ilmenite-type zinc metagermanate in R-3, #148, Rh dopant on a Zn site, 1 out of 8 / HSE06 hybrid DFT / theoretical gap between the highest occupied and lowest unoccupied levels 1.595 eV / net spin magnetic moment per cell 1 Bohr magnetons / largest local magnetic moment (spin contribution) 0.799 Bohr magnetons
YSc2InN4 in C2/m, neutral N vacancy (next to 1 In, 4 Sc and 1 Y), 32-atom cell / HSE06 hybrid DFT / theoretical widest DOS gap near the Fermi level EF 1.440 eV / theoretical gap between the highest occupied and lowest unoccupied levels 0.000 eV
Cd8TeSe4S3 in P3m1, #156 / HSE06 hybrid DFT / theoretical Eg 1.66 eV
ZrTiS4, ultrathin sheet / HSE06 hybrid DFT / CBM depth below vacuum 5.45 eV
MgSn3Zn2O6 in Cm, #8 / HSE06+D3(BJ) / theoretical widest DOS gap near the Fermi level EF 2.872 eV / theoretical gap between the highest occupied and lowest unoccupied levels 2.872 eV
ZrTi2N4 in Cmcm, #63, Ta dopant on a Ti site, 1 out of 12 / r2SCAN meta-GGA / substitutional energy -0.07 eV
MgHf4InN2 in P-6m2, #187, neutral Hf on the In site, relative to the pure elements, supercell of 32 atoms / r²SCAN+rVV10 (remark: doubtful: it includes the strain energy of another functional's geometry) / defect formation enthalpy ΔHf 0.82 eV
CsHgTlCl6 in P312 / MACE-MPA-0 (machine-learned potential) / Voigt–Reuss–Hill shear modulus 2.82 GPa / modulus of elasticity (Hill average) 7.59 GPa / C11 21.74 GPa / C12 14.97 GPa / C13 4.15 GPa / C33 5.81 GPa
NbRh in P4/mmm, #123, Mn dopant on a Rh site, 1 out of 16 / HSE06 hybrid DFT (remark: doubtful) / net spin magnetic moment per cell 3.015 Bohr magnetons
Ga5AlN4P2 in P3, #143, neutral vacant N site (next to 1 Al and 3 Ga), supercell of 36 atoms / HSE06 hybrid DFT (remark: doubtful: the k-mesh, or the interpolation on it, may be too coarse) / net spin magnetic moment per cell 0.250 Bohr magnetons / largest local magnetic moment (spin contribution) 0.028 Bohr magnetons
CrAu8 in I4/mmm / r2SCAN meta-GGA / mean atomic volume 17.3 Å^3/atom
FePd5(010) slab in Cmmm, #65, d_slab = 22.9 Å / DFT (PBEsol) / average nearest-neighbor distance ⟨dNN⟩ 2.662 Å / slab thickness between the outermost nuclei 20.85 Å / shortest interatomic distance 2.624 Å
WAl5 in P6322, #182, Cr dopant on a W site, 1 out of 6 / MACE-MPA-0 (machine-learned potential) / substitutional energy 0.86 eV
In5Al3Sb8 in Cm, #8, neutral native Al interstitial, relative to the pure elements, supercell of 48 atoms / r2SCAN meta-GGA / defect formation enthalpy ΔHf 2.40 eV
Hf2MoN3 in P-6m2, #187 / r²SCAN+D3(BJ) / density of states N(E) averaged over approximately EF ± 0.4 eV 0.517 states/eV per atom
copper(II) hexafluorozirconate (CuZrF6) in C2/m, #12, (001)-oriented surface, d_slab = 8.3 Å / r²SCAN+D3(BJ)-ATM / CBM depth below vacuum 7.16 eV
Al5P4Sb(010) slab in Cm, #8, d_slab = 4.0 Å / r2SCAN meta-GGA / specific surface energy 0.71 J/m2
Ta4V4Pd in Cm, #8 / r²SCAN+SOC (remark: doubtful: it includes the strain energy of another functional's geometry) / mixing enthalpy with respect to I4/mmm Ta8Pd and I4/mmm V8Pd 24.78 meV/atom
Mg2PbMnO6 in R3, #146, Li dopant on a Mg site (site 1 of 2), 1 out of 8 / MS-PBEl / net spin magnetic moment per cell 11 Bohr magnetons / largest local magnetic moment (spin contribution) 2.759 Bohr magnetons
Pd2Au4In3, (001) film, about 8 Å thick (on the ordered crystal's own axes), with Sn for the outermost In / WC / density of states N(E) averaged over approximately EF ± 0.2 eV 0.351 states/eV per atom
La8Zn(110) slab in I4/mmm, #139, d_slab = 15.1 Å / r2SCAN meta-GGA / specific surface energy 0.69 J/m2
Ba3HfFe2O9 in P-3m1, #164, neutral native O interstitial, supercell of 30 atoms / HSE06 hybrid DFT (remark: doubtful: the run may have ended in a false, metastable or unconverged electronic or spin state) / theoretical widest DOS gap near the Fermi level EF 0.461 eV / theoretical gap between the highest occupied and lowest unoccupied levels 0.461 eV / net spin magnetic moment per cell 8 Bohr magnetons / largest local magnetic moment (spin contribution) 3.700 Bohr magnetons
Ta4NbV3C8 in Pmm2, #25, P dopant on a C site (site 4 of 6), 1 out of 16 / HSE06 hybrid DFT / substitutional energy 1.90 eV
Ir4Ni in I4/m, #87 / HSE06 hybrid DFT / density of states N(E) averaged over approximately EF ± 0.2 eV 0.918 states/eV per atom
BiSbTe3 in P21/m, #11, ultrathin sheet, 2L / HSE06@PBE / CBM depth below vacuum 4.20 eV
Hf4FeGa in P4/mcc, #124, Sn dopant on a Ga site, 1 out of 4 / r²SCAN+rVV10 (remark: doubtful: it includes the strain energy of another functional's geometry) / substitutional energy 0.17 eV
Fe5Pt2Pd2Ni in P4mm, #99 / DFT (PBEsol) (remark: without LO-TO splitting) / highest-frequency Γ mode without LO–TO splitting 277 cm-1
HfTiP in P31m, neutral P vacancy (next to 6 Hf and 3 Ti), 27-atom cell / optB88-vdW / density of states N(E) averaged over approximately EF ± 0.4 eV 0.729 states/eV per atom
Pb5S2Se3 in Immm / HSEsol (remark: doubtful) / electron band mass 0.15 m_0
Mo2SSeTe2 in Cm, sheet, 3 layers / r2SCAN meta-GGA / theoretical Eg 1.00 eV
TiSn2 in Fddd, #70, neutral vacant Sn site (4-fold site), supercell of 36 atoms / DFT (PBEsol) / density of states N(E) averaged over approximately EF ± 0.4 eV 0.796 states/eV per atom
InCrS3 in Cmc21 / r²SCAN+rVV10 / reciprocal of the direction-averaged inverse hole effective mass 0.657 m_0 / largest local magnetic moment (spin contribution) 2.929 Bohr magnetons